Computed values

Crystal  Case  Functional  Remark  Log10 of the reaction probability per collision from the gas (300 °C, if the layer doesn't block it)
reaction H2* → 2 H* on Si-terminated tetragonal MoSi2(112) precovered with 16.9 F per nm²  A = 1.24 nm²  harmonic transition-state theory on RPBE//rev-vdW-DF2  the barrier may be too high, as the path starts above the reactants' lowest state; the surface itself rearranges; the layer rearranges into a higher form than its reference, and a lower one may exist; may include a further rebuilding of the surface; the saddle is mainly another motion than the bond's breaking  -15.0